{"formula": "Rh2Pt7", "sg": "C2/m", "xc": "r2SCAN+rVV10", "volume per atom [Å3/atom]": 14.8}